Simulation summary

Q: What does r2SCAN+SOC give for Pt4VSi5 (P3m1, No. 156) (+1.6% biaxial strain in the (0001) plane)?
A: The volume is 16 Å³/atom.